| compound | space group | case | functional | remark | result |
|---|---|---|---|---|---|
| As1 In1 | - | scandium atom occupying an indium lattice site, neutral charge state, defect density 1×10²⁰ cm⁻³ | PBEsol (partly with r2SCAN force constants) + T-matrix and Boltzmann transport | the same calculation in r2SCAN missed its lab check; the host's gap nearly or wholly closes in this functional | κ<sub>L</sub> (300 K, defect mass perturbation only) 17.6 W/m·K; phonon thermal conductivity at 300 K with defect-induced force-constant changes but no mass difference 13.2 W/m·K |
| gaseous SeCl3 | - | name: selenium trichloride | CCSD(T)//ωB97X-D3(BJ) | - | EA_ad 4.00 eV |
| SiF<sub>2</sub>N(CH<sub>3</sub>)<sub>2</sub>(a) → N(CH<sub>3</sub>)<sub>2</sub>(a) + SiF<sub>2</sub>(a) at the Si-terminated NbSi<sub>2</sub>(10-12) surface | - | - | r2SCAN+rVV10//rev-vdW-DF2 | not checked against measurements | reaction energy E<sub>rxn</sub>, non-interacting separate adsorbates 0.45 eV |
| thermal ALD of Al3Ti on Al-terminated Al3Ti(110) using TiI4 and then Al(CH3)3 | - | doses: 10 Pa for 2 s then 100 Pa for 10 s, with 5 s purges | a mean-field microkinetic model on optB88-vdW//rev-vdW-DF2 (worse than guessing on published processes) | this model missed its lab check; saturation is unsure, as dense layers rebuild the surface; the cycles deposit an excess of the co-reactant's metal, with solid C favoured; the co-reactant alone keeps depositing its own metal | net growth per cycle of aluminum at a deposition temperature of 400 °C 2.9 atoms/nm²; net growth per cycle of titanium at a deposition temperature of 400 °C 0.00 atoms/nm² |
| gas-phase reaction Mo(C6H6)2 → Mo(C6H6) + C6H6 | - | - | ωB97M(2)//PBE0-D3(BJ) | not checked against measurements | BDE_298 374.5 kJ mol⁻¹ |
| one Ru atom on free-standing monolayer 1H-WS2 with one S vacancy in the upper face | - | - | RPBE on r2SCAN+rVV10 geometries | the same calculation in r2SCAN+rVV10 missed its lab check | depth of the deepest binding site below the free-atom energy (positive if bound) 3.93 eV; energy of the transition state for crossing the sheet, with the free atom as zero 1.02 eV; energy at the most stable site relative to an adatom on the pristine sheet -2.00 eV; ΔE<sub>TS</sub> for passing through the sheet (ref. adatom on pristine sheet) 2.95 eV |
| vacancy left by removing one Ru atom from the Ru/Si-terminated (211) surface of CsCl-type RuSi | - | non-reconstructed surface | DFT-PBEsol | the same calculation in r2SCAN missed its lab check on pure metals' adatoms; a lower path may exist; this ideal face wouldn't be stable in equilibrium | migration barrier across [01-1] 3.41 eV |
| NiSi | Pnma | free-standing 1.34 nm thick (010) film, 8 atomic layers | PBEsol on rescaled r2SCAN geometries | this method missed its lab check on elements' work functions | Φ 4.83 eV |
| fragmentation of gas-phase BH<sub>2</sub>(SiH<sub>3</sub>)⁺ to SiH<sub>3</sub>⁺ and neutral BH<sub>2</sub> | - | - | ωB97M-V//ωB97X-D3(BJ) | not checked against measurements | dissociation energy (T = 0 K) 2.12 eV |
| amorphous In-Ga-O with In:Ga = 3:1 | - | Ga atom (bonded to 4 O; 3.24 Å from the defect) at an O vacancy holding one H (charge +1; as H on metal; the missing O was bonded to 1 In and 2 Ga; nearest metals Ga at 1.8 Å, Ga at 2.2 Å, In at 2.3 Å, In at 3.2 Å and Ga at 3.2 Å) | LAK on r2SCAN geometries | such values missed their lab check; a learned potential made the glass | gallium-71 quadrupolar coupling C_Q 20.4 MHz |
| (Gd,Sc):HfO<sub>2</sub>, tetragonal P42/nmc, 3.12% Gd plus 3.12% Sc cation-site substitution with compensating vacancies on 1.56% of O sites | - | zero external stress, random alloy modelled by one Hf<sub>30</sub>GdScO<sub>63</sub> SQS | DFT-HSE06 | the same calculation in r2SCAN+rVV10 missed its lab check; the tetragonal cell is distorted, and is tetragonal only on average | direction-averaged clamped-strain static permittivity 31.8; minimum principal static dielectric constant (clamped, constant strain) 19.0; intermediate principal clamped static permittivity ε^S 33.0; maximum principal value of the clamped static dielectric tensor (constant strain) 43.4 |
| Lu-substituted GaN in the layered hexagonal phase, kept flat, with Lu at 8.33% cation-site occupancy | - | +3% biaxial strain relative to the wurtzite phase's (0001) plane, one Ga<sub>44</sub>Lu<sub>4</sub>N<sub>48</sub> SQS cell | DFT (LDA) | not checked against measurements | total energy relative to the wurtzite-structure film 368.6 meV per formula unit |
| an O vacancy in a stack of monoclinic HfO2(010) between Mo(110) electrodes with 5.6 more O per nm² | - | 9.8 Å from the electrode's outer plane at interface 1, in the monoclinic HfO2, at a site bonded to 3 Hf, 9.4×10¹³ per cm² | DFT-HSE06 | one site in one model; another charge is nearly as low | charge state q(E<sub>F</sub> = E<sub>F</sub>,electrode) 0.00 e; electron transfer to the electrode from the defect (QTAIM/Bader), number of electrons 0.00; shortest Hf-Hf distance across the vacancy 3.28 Å |
| electron-induced loss of a singly charged sulfur cation from gas-phase WOS leaving neutral WO and 2 free electrons | - | - | CCSD(T)//ωB97X-D3(BJ) | not checked against measurements; some of this molecule's thresholds have a large triples correction; a ground state's spin is unsure | reaction threshold energy from thermochemistry at 0 K 14.94 eV |
| bare (-111) surface of monoclinic ZrO<sub>2</sub> | - | Hf atom (bonded to 3 N and 5 C, and to 2 O of the surface) of intact adsorbed HfCp(NMe2)3, adsorbed at an areal density of 0.75/nm² | r2SCAN on r2SCAN+rVV10 geometries | - | net Bader charge of the hafnium atom in the ground state 2.42 e; Bader charge of Hf with the core hole (hole charge included) 2.37 e; change in adsorbate Bader electron population from the ground state to the core-hole state (overestimates electron transfer) 0.29 |
| reaction Al(CH3)2(Cp)* → Al(CH3)(Cp)* + CH3* on Al-terminated Al3Ta(110) | - | - | optB88-vdW//rev-vdW-DF2 | the same calculation in rev-vdW-DF2 missed its lab check; only an estimate, as no saddle converged | transition-state energy relative to the adsorbed reactant 0.69 eV; saddle-point energy with respect to the gaseous reactant -0.79 eV |
| Ru_4 on a bare (110)-oriented rutile TiO<sub>2</sub> substrate | - | most stable cluster geometry obtained, surface reaction not included | HSE06+D3(BJ)//r2SCAN+rVV10 | the same calculation in r2SCAN+rVV10 missed its lab check; depends on the slab's thickness | E<sub>b</sub>/n relative to isolated adatoms (positive = attractive) 1.18 eV; average energy per atom needed to remove all atoms of the cluster from the surface to vacuum as free atoms 3.50 eV; splitting energy into 2-atom + 2-atom adsorbed clusters 2.11 eV |
| CsCl-type RhBe | - | - | DFT-PBEsol | not checked against measurements | Fermi surface area (both spin channels included) 58.4 Å⁻²; Fermi velocity averaged over the Fermi surface 8.11 ×10⁵ m/s; g(E<sub>F</sub>), electronic density of states per atom at the Fermi level 0.706 states/(eV atom) |
| gas-phase ion-pair dissociation e⁻ + InF<sub>3</sub> → InF<sub>2</sub>⁺ + F⁻ + e⁻ | - | - | B2GP-PLYP-D3(BJ)//ωB97X-D3(BJ) | not checked against measurements | reaction threshold energy from thermochemistry at 0 K 10.00 eV |
| 4H-SiC | P6<sub>3</sub>mc | complex formed by a carbon vacancy and an interstitial hydrogen atom, 4H polytype, charge 0, Cs symmetry, atom: the defect's H, with 2 Si as neighbours | DFT-r2SCAN | - | maximum eigenvalue of the atom's 3×3 on-site Hessian block (all other atoms frozen) 6.96 eV/Å²; intermediate principal value of the onsite force-constant tensor Φ<sub>ii</sub> (all other atoms clamped) 3.38 eV/Å²; minimum principal value of the onsite force-constant tensor Φ<sub>ii</sub> (all other atoms clamped) 2.96 eV/Å²; ΔZPE (H − D, harmonic approximation) 57 meV |
| *Al(CH<sub>3</sub>CH(CH<sub>2</sub>)CH<sub>3</sub>)(acac) → *Al(acac) + *CH<sub>3</sub>CH(CH<sub>2</sub>)CH<sub>3</sub> over Al<sub>3</sub>Sc(111) (Al/Sc termination, acac = acetylacetonate) | - | acac: acetylacetonate | RPBE//rev-vdW-DF2 | - | transition-state energy relative to the adsorbed reactant 0.63 eV |
| bare Cu(111) slab | - | reaction Ru(EtCp)2 → C14H17Ru* + H* (by C-H scission; Ru(EtCp)2 = bis(ethylcyclopentadienyl)ruthenium) at a full inhibitor layer of trichloro(propyl)silane (bound by Si(nPr)Cl3 → SiC3H7Cl2* + Cl*; 2.0 per nm²), surface cell area 1.48 nm² | r2SCAN+rVV10 | an unconfirmed saddle; the inhibitors move aside, over an unknown barrier | Bader charge of the reacting Cu atom at the transition state 0.17 e; Bader charge of the reacting C atom at the transition state -0.17 e; Bader charge of the reacting H atom at the transition state -0.14 e |
| the aqueous cleavage of the Si-N bond of Si(NHSiH3)2(NH2)-NH2 (a cluster model of silicon nitride) by acid hydrolysis with H3O⁺ | - | 3 further explicit waters, etchant at 1 mol/L, associative path | ωB97M-V/SMD//B3LYP-D4 | this method missed its lab check | ΔG of the product complex vs. separated reactants (25 °C) -91.1 kJ mol⁻¹ |
| amidine formation on Ni(111) via Me-amd(ad) + CH<sub>3</sub>CH<sub>2</sub>OH(ad) → HMe-amd(ad) + CH<sub>3</sub>CH<sub>2</sub>O(ad) | - | HMe-amd: N,N'-dimethylacetamidine, Me-amd: N,N'-dimethylacetamidinate | RPBE//rev-vdW-DF2 | not checked against measurements | reaction energy E<sub>rxn</sub>, non-interacting separate adsorbates 0.11 eV |